formula, symmetry, case, functional, remark, result
[SiO(OH)₃]⁻ + C₂H₄O₃ = [Si(C₂H₂O₃)(OH)₃]⁻ + H₂O (aqueous), -, "ligand, in any protonation state: glycolate", DLPNO-CCSD(T)/CBS//B3LYP-D4 plus ωB97M-V/SMD solvation with no outer waters, "not checked against measurements, and ωB97M-V/SMD's mean absolute error on binding constants is 8.1 log units", log K at 25 °C 9.8
hafnium tetraiodide, C2/c, -, RPBE//rev-vdW-DF2, not checked against measurements; has imaginary modes, "heat of formation at 298 K from solid hafnium and I2 gas at 1 bar, with harmonic phonons -0.898 eV per atom"
gas-phase reaction Ga(tBu)3 + HF → Ga(tBu)2F + isobutane, -, -, PBE0-D3(BJ), -, magnitude of the imaginary frequency at the transition state 760 cm^-1; transition-state F-H bond length (bond being broken) 1.107 Å; transition-state Ga-C bond length (bond being broken) 2.225 Å; C-H distance of the forming bond at the TS 1.504 Å; Ga-F distance of the forming bond at the TS 2.135 Å
gaseous NbOCl3, -, -, PBE0-D3(BJ), -, distance from the Nb center to the coordinated Cl atom 2.275 Å; distance from the Nb center to the coordinated O atom 1.669 Å; q_IAO(Nb) of the central atom 1.41 e; q_Bader of the central Nb 2.45 e
HZO, Pc, "N-F pair (N(O)–F(O)), atomically ordered alloy, global-minimum geometry for each charge state q", HSE06, not checked against measurements, "ΔE^f (q = 0, hydrostatic, ΔV/V0 = -1.5%) 46 meV; ΔE^f (q = 0, hydrostatic, ΔV/V0 = +1.5%) -42 meV; strain-induced shift in formation energy under -2% in-plane biaxial strain on (001), charge state q = 0 57 meV; strain-induced shift in formation energy under +2% in-plane biaxial strain on (001), charge state q = 0 -37 meV; change in defect formation energy at -1% strain under uniaxial stress along [100], charge state 0 0 meV; change in defect formation energy at +1% strain under uniaxial stress along [100], charge state 0 3 meV"
the gas-phase ion-pair formation e⁻ + B(CO) → B⁻ + CO⁺ + e⁻, -, -, ωB97M-V//ωB97X-D3(BJ), not checked against measurements, thermochemical threshold Eth(0 K) 14.83 eV
gaseous pentakis(dimethylamido)niobium (Nb(NMe2)5), -, "N atom (bonded to 2 C and Nb; N-C 1.44 to 1.45 Å, N-Nb 2.03 Å; one of 4 alike), gas phase, single molecule", r²SCAN ΔSCF on r²SCAN+rVV10 geometries, "its lab check passed, but lacked some of these elements", nitrogen 1s ionisation energy referred to the vacuum level and calibrated against one measured line 402.63 eV; N 1s core-level shift with respect to N bound to 3 H atoms in gaseous NH₃ -2.89 eV; initial-state component of the N 1s binding energy shift with respect to N coordinated by 3 H atoms in gaseous NH₃ -0.32 eV; final-state term of ΔBE(N 1s) vs. gas-phase NH₃ (reference N bonded to 3 H) -2.57 eV
conversion of surface-bound SiCl₃N(C(CH₃)(NCH(CH₃)₂))(CH(CH₃)₂) to surface-bound SiCl₂N(C(CH₃)(NCH(CH₃)₂))(CH(CH₃)₂) plus one chlorine adatom on the nickel/silicon-terminated (111) face of NiSi, -, -, harmonic transition-state theory on rev-vdW-DF2, this method missed its lab check on barriers, "log10 kb (s⁻¹ per site, unit coverages) at 300 °C -7.6; log10 of the reaction probability per gas-surface collision at 300 °C -3.7"
aurostibite (gold diantimonide), -, structure optimized with r2SCAN, PBEsol + Boltzmann transport with a constant relaxation time, the same calculation in r2SCAN missed its lab check on Hall coefficients for a constant mean free path, "ordinary RH (295 K, B → 0) -2.72 ×10⁻¹⁰ m³/C"
SiO₂(101) surface (α-cristobalite) bearing 4.9 OH/nm² as single silanols, -, "reaction Mo(CO)6 → Mo(CO)5* + CO (neutral ligand's displacement), periodic surface cell, 1.63 nm²", transition-state theory on r²SCAN+rVV10, not checked against measurements, log10 k_ads→TS (k in s⁻¹) at 300 °C 1.3; log10 k_ads→TS (k in s⁻¹) at 400 °C 3.0
O-site F dopant in amorphous InGaZnO (In/Ga/Zn = 5/1/3), -, "O site with Ga–O = 1.85 Å and Zn–O = 1.94, 1.95 Å before defect formation, EF = E_CBM, chemical potentials from ½F₂ and ½O₂", HSE06 (relaxed in HSE06), a learned potential made the glass; not checked against measurements; one site in one model, E_f (q = +1) -0.50 eV; E_f (q = -1) 0.64 eV
"HfO₂(1̄11) (monoclinic, fluorinated, F coverage 18.3 nm⁻²)", -, "O atom (bonded to H and C, and to Hf of the surface; donating an H bond to F) of intact adsorbed EtOH, adsorbed at an areal density of 0.76/nm²", r²SCAN ΔSCF on r²SCAN+rVV10 geometries, "its lab check passed, but had no case like this; the surface is metastable, as it has a lower form; a bond of the surface opens", "O 1s XPS peak position on a binding-energy scale zeroed at the adsorbate-free surface's vacuum level and calibrated with one measured line 539.78 eV; ΔBE(O 1s) vs. the substrate peak 1.94 eV; O 1s CLS in the initial-state approximation, relative to the substrate peak 0.61 eV; final-state contribution to the O 1s core-level shift relative to the substrate peak 1.33 eV"
amorphous oxide with a metal composition of In:Ga:Zn = 2:1:1, -, "O atom (bonded to 3 In; 3.71 Å from the defect) at interstitial H (charge +1; as a hydroxyl; nearest metals Ga at 2.5 Å, Zn at 2.6 Å, In at 2.7 Å, Zn at 2.8 Å and In at 3.0 Å)", LAK on r²SCAN geometries, such values missed their lab check; a learned potential made the glass; includes a lasting rearrangement of the glass, C_Q (e²qQ/h) of ¹⁷O 4.04 MHz
interstitial C at the asymmetric 64° grain boundary (8 -9 1 12)/(3 2 -5 -18) in hcp Ru, -, "site ranked 21 of 106 from the most stable by a learned potential, 0.8 solute atoms per nm²", r2SCAN, not checked against measurements, segregation energy relative to the most stable bulk Ru site (negative = bound) -0.95 eV
"clean Si(001)-2×1, strained by −1.5% in its plane", -, "neutral Ga atom on Si's site, 2.29 nm² cell", rev-vdW-DF2//r²SCAN+rVV10, r2SCAN+rVV10 missed its lab check; includes a rearrangement of the surface; may include the trapping of the dopant's carrier, "E(layer 4, between dimer rows) − E(layer 9) -0.08 eV; ΔE_seg (L9 → L4, sub-dimer-row site), <0 favourable -0.08 eV"
wurtzite ZnO with Mg on 75% of the cation sites, -, "stress-free, one quasi-random Mg36Zn12O48 cell", r²SCAN+rVV10, not checked against measurements, vL along c at constant D 7.49 km s⁻¹